{"formula": "V_O near the Al2O3/GaAs(001) interface (Ga-terminated GaAs)", "case": "1.3 Å into the amorphous Al2O3 from interface 2, the lower cation-terminated (001) face of GaAs against Al2O3, at a site bonded to 2 Al + 1 Ga", "xc": "HSE06", "remark": "one site in one model; shallow levels aren't counted; a lower structure may be missing", "equilibrium charge state with EF = E_VBM of GaAs [e]": 2, "q (EF at GaAs CBM) [e]": 0.00}